First-principles data

r2SCAN meta-GGA gives AlB3C3 (space group P21/c, no. 14) a magnetization M of 0.0 μB per atom.
r²SCAN+rVV10 gives K4Cr4Te7Se (space group P3m1) (remark: the magnetic order is undecided) a maximum local magnetic moment of 3.18 μB, a μ_0M_s of 0.00 T and an energetic preference for ferromagnetism over the lowest-lying alternative ordering of 0.0 meV per magnetic atom.